First-principles data

HSE run on rhombohedral TlAsS₂ in R3m finished: calculated band gap = 1.33 eV; vs observed: TlAsS2 (lorandite, P21/c): band gap 1.8 eV
LDA run on orthorhombic LaSbO₄ in Cmmm finished: calculated band gap = 1.09 eV